| formula | symmetry | system | functional | remark | maximum zone-center phonon frequency (no LO-TO splitting) [cm^-1] |
|---|---|---|---|---|---|
| BeCdGeTe4 | I-4, No. 82 | - | r2SCAN meta-GGA | without LO-TO splitting | 436 |
| chalcopyrite CuGaTe2 | - | +3% axial strain along [100] at fixed cross-section | DFT (PBEsol) | without LO-TO splitting | 197 |
| OsOI2 | Immm, No. 71 | - | optB88-vdW | without LO-TO splitting | 760 |
| CsAcTeSe | R3m, No. 160 | - | r2SCAN meta-GGA | without LO-TO splitting | 132 |